Simulation summary

formula	symmetry	case	theory	remark	result
AgCu2MnSe4	Aem2	-	r2SCAN	-	formation energy -0.31 eV per atom
Pb2Sb2S3Po2	P-3m1	-	mBEEF	doubtful: it includes the strain energy of another functional's geometry	formation energy -0.27 eV per atom
Pb3SnS4	Pmma	-	MACE-MPA-0 (machine-learned potential)	-	formation energy -0.51 eV per atom
GeSiO4	I41md	-3% equibiaxial strain in (001)	rigid-ion Morse (force field)	-	energy relative to the unstrained cell 25.10 meV/atom; mean in-plane stress, positive in tension -15.91 GPa
Sc2S2Se	R-3m	-	rev-vdW-DF2	-	mean electron effective mass 0.77 electron masses
CuGeO3	P21/c	+3% biaxial strain in the (001) plane, other dimensions held	PET-OMAD-S (machine-learned potential)	-	energy relative to the unstrained cell 17.10 meV/atom; mean in-plane stress, positive in tension 8.022 GPa
HfCuGa	Pnma	-	r2SCAN	-	reflectance at 589 nm 41.62 %; refractive index at 589 nm 2.638; extinction coefficient at 589 nm 2.200; refractive index at 193 nm 1.917; extinction coefficient at 193 nm 2.418
TaCoGe2	P4/nmm	-	vdW-DF2	-	volume 16.1 Å³ per atom
AuNbS3	P21/m	-	HSE06+D3(BJ)	-	computed band gap 0.59 eV
Ba2IrCuO6	I4/m	-	MACE-MPA-0 (machine-learned potential)	-	elastic constant C44 28.25 GPa; Poisson's ratio (Hill average) 0.341; longitudinal speed of sound in a polycrystal 3.967 km/s; transverse speed of sound in a polycrystal 1.950 km/s; elastic Debye temperature 270.2 K
Pd4Cu3Sn2	C2/m	-1% equibiaxial strain in (100)	HSE06	-	volume 14.9 Å³ per atom
Kr	P63/mmc	-	MACE-MPA-0+D3(BJ) (machine-learned potential)	-	volume 50.3 Å³ per atom
C6H7ClO3	P1	-	HSE06+BSE	-	binding energy of the lowest direct exciton 2.297 eV; energy of the lowest bright exciton 5.636 eV; refractive index at 589 nm with excitons 1.693
VMo2S4	C2/m	ε_[001] = -1.2%, uniaxial	PBEsol	-	longest distance from S to its first shell of neighbours 2.538 Å; mean transverse strain 0.360 %
NiCuAl	Imma	under 6 GPa	r2SCAN	-	density of states within about 0.2 eV of the Fermi level 0.469 states/eV per atom
Ta4RuAu	P4/mmm	-	rMS-RPBEl	-	formation energy -0.10 eV per atom